| formula | system | method | remark | lower limit of the common logarithm of the Ru(0001)-to-SiO2 uptake-rate ratio at 150 °C | lower limit of the common logarithm of the Ru(0001)-to-SiO2 uptake-rate ratio at 250 °C | lower limit of the common logarithm of the Ru(0001)-to-SiO2 uptake-rate ratio at 350 °C | upper bound of log_10(r_Ru(0001)/r_SiO2), r = uptake rate, at 150 °C | upper bound of log_10(r_Ru(0001)/r_SiO2), r = uptake rate, at 250 °C | upper bound of log_10(r_Ru(0001)/r_SiO2), r = uptake rate, at 350 °C |
|---|---|---|---|---|---|---|---|---|---|
| bare Ru(0001) as against amorphous SiO2 with 4.1 × 10¹⁴ OH/cm² | initial uptake of RuO4 after the inhibitor butanal (100 Pa; a full layer wherever it stays), precursor pressure of 10 Pa | transition-state theory on rev-vdW-DF2//r2SCAN+rVV10 (no better than guessing on published processes) | this method missed its lab check on sticking probabilities; first steps on ideal surfaces, not a film's selectivity; one patch of a glass that a learned potential made; the limits are for a further step that takes 1 s or no time; the slab has a lower form; this approach missed its lab check on selectivity | 11.3 | 9.2 | 7.5 | 23.8 | 21.6 | 19.8 |